Simulation summary

Calculations on a Si vacancy with added 2 H near the interface of nitrided SiO2 on 4H-SiC(11-20) (interface 1, depth 2.2 Å on the 4H-SiC side) with HSE06 (remark: one site in one model; a metastable level; a broken-symmetry spin state; this method missed its lab check) yield a transition level above valence band of 4H-SiC (+1/0) of 0.54 eV.